DFT (r2SCAN) run on Hf2ZrTiIr8Zn4 in Imm2 finished: Zr–neighbour distance averaged over the 8 closest atoms = 2.755 Å
DFT (r2SCAN) run on MgLa2YO in P4/mmm, neutral missing Mg atom, 40 atoms per supercell finished: mean outward NN displacement Δr around the defect = 0.002 Å, maximum host-atom displacement = 0.221 Å
hybrid DFT (HSE06) run on Sc5ZrRh6 (010) surface in Cmmm, 13.5-Å-thick slab finished: work function φ = 3.9 eV
BEEF-vdW run on Sc3RhPd2Ga3 (10-10) surface in P-62m, 19.0-Å-thick slab finished: work function φ = 4.0 eV